Calculated properties

- Si_C near the 4H-SiC(112̄0)/SiO₂ interface, on the 4H-SiC side, 2.0 Å from interface 1, site with 4 Si nearest neighbors: HSE06 (remark: one site in one model; includes a wider rearrangement of the stack; this method missed its lab check) transition level above valence band of amorphous SiO2 (+1/0) 3.13 eV, transition level below conduction band of amorphous SiO2 (+1/0) 4.34 eV